DFT results

formula & space group & system & functional & lattice energy in HSE06 without a dispersion term [kJ/mol] \\
\hline
N3S3Cl3 & P21/m & scheme: MBD, parts: molecules & HSE06 without dispersion (on r2SCAN+D3's structures) & -3.5 \\